DFT results

* Sn4Fe4Tb3 [Fmm2, no. 42]: GGA-PBE a-axis length 10.98 Å, unit-cell parameter b 11.05 Å, c-axis lattice parameter 7.829 Å
* Na2Bi2S3Se [Imm2]: GGA-PBEsol computed min. direct gap 0.836 eV
* Ga2InAs3 [P3m1, no. 156], (10-10) in-plane biaxial strain of +1.6%, no out-of-plane cell relaxation: GGA-PBEsol lowest zone-center optical phonon frequency (negative if imaginary) 44.60 cm⁻¹
* Sn7Ir5 [I4mm, no. 107], (001) in-plane biaxial strain of -4.5%, no out-of-plane cell relaxation: GGA-PBE density of states N(E) averaged over approximately EF ± 0.4 eV 0.298 states/eV per atom, ΔE vs. the undeformed cell 102.8 meV atom⁻¹, avg. in-plane stress (+ = tension) -20.27 GPa
* SnPbAu2Te4 [I-4, no. 82]: PET-OMAD-S (machine-learned potential) (remark: without LO-TO splitting) highest phonon wavenumber at q = 0 (without LO–TO splitting) 155 cm⁻¹
* ordered RbCl0.5Br0.5 [P4/mmm, no. 123], -1.5% equibiaxial strain in (001): HSE06@PBE computed band gap 5.2 eV
* Ir2P [Fm-3m]: GGA-PBE lowest zone-center optical phonon frequency (negative if imaginary) 175.8 cm⁻¹
* Al4CoRh2Ru [P4mm, no. 99], (001) in-plane biaxial strain of -2.25%, no out-of-plane cell relaxation: GGA-PBEsol mean nearest-neighbour distance 2.489 Å, shortest Co–neighbor distance in the first coordination shell 2.432 Å, maximum distance from Co to its first-shell neighbors 2.470 Å
* cubic VCaO3, 6 GPa: CHGNet 0.3.0 (machine-learned potential) cell volume per atom 11 Å³ per atom
* GaInAsBi [R3m, no. 160]: SCAN computed band gap 0.0 eV
* V2PtNiSi4 [Pm]: GGA-PBE density of states N(E) averaged over approximately EF ± 0.2 eV 0.389 states/eV per atom
* CeAg2P2 [P4/nmm]: MACE-MPA-0 (machine-learned potential) elastic stiffness c11 64.69 GPa, elastic stiffness c12 71.55 GPa, elastic stiffness c13 67.62 GPa, elastic stiffness c33 107.7 GPa, elastic stiffness c44 -12.57 GPa